Calculated properties

At the PET-OMat-S (machine-learned potential) level, Au5AgSb [P4/mmm, no. 123] (biaxial ε∥ = -3%, (100) plane) shows an energy relative to the unstrained cell of 10.04 meV/atom and a mean in-plane stress, positive in tension of -2.708 GPa. At the DFT-r2SCAN level, ramsdellite-type titania ((100) biaxial strain, ε∥ = +2%, ε⊥ = 0) shows an energy relative to the unstrained cell of 7.717 meV/atom and a mean in-plane stress, positive in tension of 5.189 GPa. According to PET-MAD-S 1.6 (machine-learned potential), CoIn3 [P42/mnm, no. 136] ((100) biaxial strain, ε∥ = +1.6%, ε⊥ = 0) has an energy relative to the unstrained cell of 5.353 meV/atom and a mean in-plane stress, positive in tension of 2.510 GPa. According to DFT-r2SCAN, Ca2N2Br [C2/c, no. 15] (biaxial ε∥ = +1%, (010) plane) has an energy relative to the unstrained cell of 1.005 meV/atom and a mean in-plane stress, positive in tension of 0.994 GPa. At the SevenNet-l3i5 (machine-learned potential) level, Fe2Co2Ni [R3m] (-1.2% biaxial strain in the (0001) plane) shows an energy relative to the unstrained cell of 4.854 meV/atom and a mean in-plane stress, positive in tension of -5.923 GPa. According to MACE-MPA-0 (machine-learned potential), CsGeO6Cl [P312] (-1.6% uniaxial strain along [11-20]) has an energy relative to the unstrained cell of -2.894 meV/atom and a uniaxial stress, positive in tension of 0.493 GPa. At the PET-OMAD-S+D3(BJ) (machine-learned potential) level, SbAs5S3Se6 [Cm, no. 8] (+3% strain along the [100] axis, no transverse cell relaxation) shows an energy relative to the unstrained cell of 5.737 meV/atom and a uniaxial stress, positive in tension of 2.839 GPa. According to PET-OMat-S (machine-learned potential), SiCoGe [Pnma, no. 62] (uniaxially strained by -1% along [010]) has an energy relative to the unstrained cell of 0.490 meV/atom and a uniaxial stress, positive in tension of -1.086 GPa. According to PET-MAD-S 1.6 (machine-learned potential), Mg2YSbO6 [R3, no. 146] (shear strain of +1.2% between the [0001] and [1-100] directions) has an energy relative to the unstrained cell of 0.457 meV/atom and a shear stress of 1.059 GPa. At the PET-OMAD-S+D3(BJ) (machine-learned potential) level, rhombohedral sulphur (biaxial ε∥ = +1.5%, (0001) plane) (remark: doubtful: it relaxed to a cell whose proportions differ from the given one's by over 8%) shows an energy relative to the unstrained cell of 1.418 meV/atom and a mean in-plane stress, positive in tension of 0.751 GPa. According to PET-OMat-S (machine-learned potential), Hf3Rh2PdAl3 [P-62m, no. 189] ((0001) biaxial strain, ε∥ = -3%, ε⊥ = 0) has an energy relative to the unstrained cell of 31.66 meV/atom and a mean in-plane stress, positive in tension of -10.65 GPa. According to DFT-r2SCAN, Si5Ge4Sn [Imm2, no. 44] (uniaxially strained by -1.2% along [001]) has an energy relative to the unstrained cell of 1.144 meV/atom and a uniaxial stress, positive in tension of -1.300 GPa. According to SevenNet-0 (machine-learned potential), RbIrSbO6 [P312, no. 149] (shear strain of +3.6% between the [11-20] and [0001] directions) has an energy relative to the unstrained cell of 0.863 meV/atom and a shear stress of 0.425 GPa. According to LAK, Co7Sn [Fm-3m] (+2.4% uniaxial strain along [110], other dimensions held) (remark: doubtful) has an energy relative to the unstrained cell of 4.520 meV/atom and a uniaxial stress, positive in tension of 4.888 GPa. At the PET-OMat-S (machine-learned potential) level, alpha-silver antimony sulfide [C2/c, no. 15] ((100) biaxial strain, ε∥ = +2.4%, ε⊥ = 0) shows an energy relative to the unstrained cell of 3.562 meV/atom and a mean in-plane stress, positive in tension of 0.852 GPa. At the DFT-r2SCAN level, CrV3P4 [Pm, no. 6] (biaxial ε∥ = -2%, (001) plane) (remark: doubtful) shows an energy relative to the unstrained cell of 9.604 meV/atom. At the PET-OMat-S (machine-learned potential) level, MnFeCo3PtNi2 [P2/m, no. 10] (biaxial ε∥ = +1.2%, (001) plane) shows an energy relative to the unstrained cell of 3.667 meV/atom and a mean in-plane stress, positive in tension of 4.014 GPa. According to SCAN, KLaSn2O6 [P4/mmm, no. 123] (uniaxially strained by -1.2% along [100]) has an energy relative to the unstrained cell of 1.785 meV/atom and a uniaxial stress, positive in tension of -3.378 GPa. According to MACE-MPA-0 (machine-learned potential), GdNi2P2 [I4/mmm, no. 139] (+1.6% strain along the [100] axis, no transverse cell relaxation) has an energy relative to the unstrained cell of 3.044 meV/atom and a uniaxial stress, positive in tension of 4.166 GPa. According to MACE-MPA-0 (machine-learned potential), CoNi3Al4 [Pmmm, no. 47] (biaxial ε∥ = -1%, (100) plane) has an energy relative to the unstrained cell of 1.360 meV/atom and a mean in-plane stress, positive in tension of -1.784 GPa. At the DFT-HSE06 level, wurtzstannite Cu2HgGeS4 ((010) biaxial strain, ε∥ = +2.25%, ε⊥ = 0) (remark: doubtful: two programs disagree under PBEsol) shows an energy relative to the unstrained cell of 9.786 meV/atom. According to DFT-HSE06, La12PdAuIn4 [P-62m, no. 189] (biaxial ε∥ = -2.25%, (0001) plane) (remark: doubtful) has an energy relative to the unstrained cell of 5.839 meV/atom. At the PET-OMat-S (machine-learned potential) level, Rh10SnGe5 [Pm, no. 6] (biaxial ε∥ = +1.5%, (001) plane) shows an energy relative to the unstrained cell of 4.166 meV/atom and a mean in-plane stress, positive in tension of 2.968 GPa. At the PET-OMAD-S (machine-learned potential) level, La3Ru2Ge3 [C2/m, no. 12] (biaxial ε∥ = +1%, (010) plane) shows an energy relative to the unstrained cell of 1.809 meV/atom and a mean in-plane stress, positive in tension of 1.277 GPa. According to GFN1-xTB (tight binding), In5GaP6 [P3m1] (-2% biaxial strain in the (0001) plane) has an energy relative to the unstrained cell of 8.559 meV/atom and a mean in-plane stress, positive in tension of -2.681 GPa. At the vdW-DF3-opt2 level, B2 iron monosilicide (biaxial ε∥ = +1.5%, (111) plane) shows an energy relative to the unstrained cell of 5.240 meV/atom and a mean in-plane stress, positive in tension of 5.429 GPa. At the DFT-r2SCAN level, Ca2AuCu4As3 [P-4m2] (+2.4% biaxial strain in the (001) plane) (remark: doubtful) shows an energy relative to the unstrained cell of 5.101 meV/atom. According to DFT-r2SCAN, V2O5 [Pbam] (+1.5% shear strain between [010] and [001]) has an energy relative to the unstrained cell of 0.360 meV/atom and a shear stress of 0.556 GPa. At the PET-OMat-S (machine-learned potential) level, MoCo4Al5 [P4/mmm, no. 123] (biaxial ε∥ = +1.2%, (001) plane) shows an energy relative to the unstrained cell of 2.279 meV/atom and a mean in-plane stress, positive in tension of 2.488 GPa. According to GAM, K2AgCl [Cmcm, no. 63] (shear strain of +4.5% between the [001] and [100] directions) has an energy relative to the unstrained cell of 2.123 meV/atom and a shear stress of 0.410 GPa. According to PET-OMat-S (machine-learned potential), B2 CoGa [Pm-3m, no. 221] (biaxial ε∥ = -1.5%, (111) plane) has an energy relative to the unstrained cell of 5.878 meV/atom and a mean in-plane stress, positive in tension of -5.334 GPa. At the PET-MAD-S 1.6 (machine-learned potential) level, LaY5Bi6 [C2/m, no. 12] (uniaxially strained by -0.8% along [100]) shows an energy relative to the unstrained cell of 0.286 meV/atom and a uniaxial stress, positive in tension of -0.356 GPa.